With binary-encounter-Bethe (BEB) theory on G0W0 levels//ωB97X-D3(BJ), we obtain for gaseous Ru(NMe2)3 (name: tris(dimethylamido)ruthenium) (remark: not checked against measurements) a total electron-impact ionization cross section at 50 eV of 33.5 Å², a total electron-impact ionization cross section at 70 eV of 35.0 Å², a total electron-impact ionization cross section at 100 eV of 33.8 Å², a total electron-impact ionization cross section at 200 eV of 26.7 Å², a total electron-impact ionization cross section at 500 eV of 15.7 Å² and a total electron-impact ionization cross section at 1000 eV of 9.48 Å².
Calculations on gaseous La(NH2)2 (name: diamidolanthanum) with binary-encounter-Bethe (BEB) theory on G0W0 levels//ωB97X-D3(BJ) (remark: not checked against measurements) yield a total electron-impact ionization cross section at 50 eV of 13.4 Å², a total electron-impact ionization cross section at 70 eV of 13.4 Å², a total electron-impact ionization cross section at 100 eV of 12.6 Å², a total electron-impact ionization cross section at 200 eV of 9.59 Å², a total electron-impact ionization cross section at 500 eV of 5.48 Å² and a total electron-impact ionization cross section at 1000 eV of 3.28 Å².
Calculations on gaseous IrCp(C4H6) (name: (butadiene)(cyclopentadienyl)iridium) with binary-encounter-Bethe (BEB) theory on G0W0 levels//ωB97X-D3(BJ) (remark: not checked against measurements) yield a total electron-impact ionization cross section at 50 eV of 30.2 Å², a total electron-impact ionization cross section at 70 eV of 31.3 Å², a total electron-impact ionization cross section at 100 eV of 30.1 Å², a total electron-impact ionization cross section at 200 eV of 23.5 Å², a total electron-impact ionization cross section at 500 eV of 13.7 Å² and a total electron-impact ionization cross section at 1000 eV of 8.27 Å².
Calculations on gaseous Mo(CO)5(SMe2) (name: pentacarbonyl(dimethyl sulfide)molybdenum) with binary-encounter-Bethe (BEB) theory on G0W0 levels//ωB97X-D3(BJ) (remark: not checked against measurements) yield a total electron-impact ionization cross section at 50 eV of 29.3 Å², a total electron-impact ionization cross section at 70 eV of 31.5 Å², a total electron-impact ionization cross section at 100 eV of 31.1 Å², a total electron-impact ionization cross section at 200 eV of 25.4 Å², a total electron-impact ionization cross section at 500 eV of 15.3 Å² and a total electron-impact ionization cross section at 1000 eV of 9.37 Å².
Calculations on gaseous YMe (name: methylyttrium) with binary-encounter-Bethe (BEB) theory on G0W0 levels//ωB97X-D3(BJ) (remark: not checked against measurements) yield a total electron-impact ionization cross section at 50 eV of 10.6 Å², a total electron-impact ionization cross section at 70 eV of 10.2 Å², a total electron-impact ionization cross section at 100 eV of 9.33 Å², a total electron-impact ionization cross section at 200 eV of 6.83 Å², a total electron-impact ionization cross section at 500 eV of 3.80 Å² and a total electron-impact ionization cross section at 1000 eV of 2.26 Å².
Calculations on gaseous Cr(CO)5(N2) (name: pentacarbonyl(dinitrogen)chromium) with binary-encounter-Bethe (BEB) theory on Hartree-Fock orbitals with an ωB97M-V threshold (remark: not checked against measurements; its ionization threshold is unsure) yield a total electron-impact ionization cross section at 50 eV of 15.7 Å², a total electron-impact ionization cross section at 70 eV of 18.0 Å², a total electron-impact ionization cross section at 100 eV of 18.8 Å², a total electron-impact ionization cross section at 200 eV of 16.5 Å², a total electron-impact ionization cross section at 500 eV of 10.5 Å² and a total electron-impact ionization cross section at 1000 eV of 6.60 Å².
Calculations on gaseous Mo(OH) (name: hydroxomolybdenum) with binary-encounter-Bethe (BEB) theory on G0W0 levels//ωB97X-D3(BJ) (remark: not checked against measurements) yield a total electron-impact ionization cross section at 50 eV of 8.77 Å², a total electron-impact ionization cross section at 70 eV of 9.03 Å², a total electron-impact ionization cross section at 100 eV of 8.72 Å², a total electron-impact ionization cross section at 200 eV of 6.95 Å², a total electron-impact ionization cross section at 500 eV of 4.12 Å² and a total electron-impact ionization cross section at 1000 eV of 2.51 Å².
Calculations on gaseous HfCpF2 (name: (cyclopentadienyl)difluorohafnium) with binary-encounter-Bethe (BEB) theory on G0W0 levels//ωB97X-D3(BJ) (remark: not checked against measurements) yield a total electron-impact ionization cross section at 50 eV of 16.6 Å², a total electron-impact ionization cross section at 70 eV of 17.9 Å², a total electron-impact ionization cross section at 100 eV of 17.7 Å², a total electron-impact ionization cross section at 200 eV of 14.6 Å², a total electron-impact ionization cross section at 500 eV of 8.83 Å² and a total electron-impact ionization cross section at 1000 eV of 5.43 Å².
Calculations on gaseous W(NtBu)(NMe2) (name: (tert-butylimido)(dimethylamido)tungsten) with binary-encounter-Bethe (BEB) theory on G0W0 levels//ωB97X-D3(BJ) (remark: not checked against measurements; a ground state's spin is unsure) yield a total electron-impact ionization cross section at 50 eV of 28.6 Å², a total electron-impact ionization cross section at 70 eV of 29.8 Å², a total electron-impact ionization cross section at 100 eV of 28.7 Å², a total electron-impact ionization cross section at 200 eV of 22.4 Å², a total electron-impact ionization cross section at 500 eV of 13.0 Å² and a total electron-impact ionization cross section at 1000 eV of 7.87 Å².
With binary-encounter-Bethe (BEB) theory on Hartree-Fock orbitals with an ωB97M-V threshold, we obtain for gaseous SeMePh (name: methyl(phenyl)selenium) (remark: not checked against measurements) a total electron-impact ionization cross section at 50 eV of 18.8 Å², a total electron-impact ionization cross section at 70 eV of 19.6 Å², a total electron-impact ionization cross section at 100 eV of 18.8 Å², a total electron-impact ionization cross section at 200 eV of 14.6 Å², a total electron-impact ionization cross section at 500 eV of 8.43 Å² and a total electron-impact ionization cross section at 1000 eV of 5.08 Å².
Calculations on gaseous GaH(NEtMe) (name: (ethylmethylamido)hydridogallium) with binary-encounter-Bethe (BEB) theory on G0W0 levels//ωB97X-D3(BJ) (remark: not checked against measurements) yield a total electron-impact ionization cross section at 50 eV of 14.6 Å², a total electron-impact ionization cross section at 70 eV of 15.4 Å², a total electron-impact ionization cross section at 100 eV of 14.9 Å², a total electron-impact ionization cross section at 200 eV of 11.9 Å², a total electron-impact ionization cross section at 500 eV of 7.19 Å² and a total electron-impact ionization cross section at 1000 eV of 4.45 Å².
Calculations on gaseous Rh(Me-amd)(CO)2 (name: dicarbonyl(N,N'-dimethylacetamidinato)rhodium) with binary-encounter-Bethe (BEB) theory on G0W0 levels//ωB97X-D3(BJ) (remark: not checked against measurements) yield a total electron-impact ionization cross section at 50 eV of 26.4 Å², a total electron-impact ionization cross section at 70 eV of 28.3 Å², a total electron-impact ionization cross section at 100 eV of 28.0 Å², a total electron-impact ionization cross section at 200 eV of 22.9 Å², a total electron-impact ionization cross section at 500 eV of 13.7 Å² and a total electron-impact ionization cross section at 1000 eV of 8.42 Å².
With binary-encounter-Bethe (BEB) theory on G0W0 levels//ωB97X-D3(BJ), we obtain for gaseous Li(Me-amd) (name: (N,N'-dimethylacetamidinato)lithium) (remark: not checked against measurements) a total electron-impact ionization cross section at 50 eV of 18.1 Å², a total electron-impact ionization cross section at 70 eV of 18.8 Å², a total electron-impact ionization cross section at 100 eV of 18.2 Å², a total electron-impact ionization cross section at 200 eV of 14.2 Å², a total electron-impact ionization cross section at 500 eV of 8.29 Å² and a total electron-impact ionization cross section at 1000 eV of 5.01 Å².
With binary-encounter-Bethe (BEB) theory on Hartree-Fock orbitals with an ωB97M-V threshold, we obtain for gaseous La(SiMe3)Cl2 (name: dichloro(trimethylsilyl)lanthanum) (remark: not checked against measurements) a total electron-impact ionization cross section at 50 eV of 22.6 Å², a total electron-impact ionization cross section at 70 eV of 23.5 Å², a total electron-impact ionization cross section at 100 eV of 22.4 Å², a total electron-impact ionization cross section at 200 eV of 17.2 Å², a total electron-impact ionization cross section at 500 eV of 9.82 Å² and a total electron-impact ionization cross section at 1000 eV of 5.88 Å².
Calculations on gaseous Mo(NMe2)2 (name: bis(dimethylamido)molybdenum) with binary-encounter-Bethe (BEB) theory on G0W0 levels//ωB97X-D3(BJ) (remark: not checked against measurements) yield a total electron-impact ionization cross section at 50 eV of 23.8 Å², a total electron-impact ionization cross section at 70 eV of 24.8 Å², a total electron-impact ionization cross section at 100 eV of 23.9 Å², a total electron-impact ionization cross section at 200 eV of 18.7 Å², a total electron-impact ionization cross section at 500 eV of 10.9 Å² and a total electron-impact ionization cross section at 1000 eV of 6.58 Å².
With binary-encounter-Bethe (BEB) theory on G0W0 levels//ωB97X-D3(BJ), we obtain for gaseous ZrCl2(OEt) (name: dichloro(ethoxo)zirconium) (remark: not checked against measurements) a total electron-impact ionization cross section at 50 eV of 18.1 Å², a total electron-impact ionization cross section at 70 eV of 19.1 Å², a total electron-impact ionization cross section at 100 eV of 18.5 Å², a total electron-impact ionization cross section at 200 eV of 14.5 Å², a total electron-impact ionization cross section at 500 eV of 8.49 Å² and a total electron-impact ionization cross section at 1000 eV of 5.13 Å².